Crystal & Symmetry & Case & Functional & Result \\
\hline
tetragonal In1 Y2 Zn1 & #123 & +2.4% uniaxial strain along [001] & DFT-PBEsol & softest optical mode frequency at q = 0 (negative if unstable) 101.0 1/cm \\
trigonal Hf2 N2 Se1 & #164 & - & HSE12 & computed Eg^dir 3.134 eV \\
monoclinic Hf2 S5 Se1 Zr1 & #8 & - & rVV10 & V/N 23.4 Å3/atom \\
rhombohedral Ca2 Li1 Rh3 & #166 & - & DFT-HSE06 & softest optical mode frequency at q = 0 (negative if unstable) 110.2 1/cm \\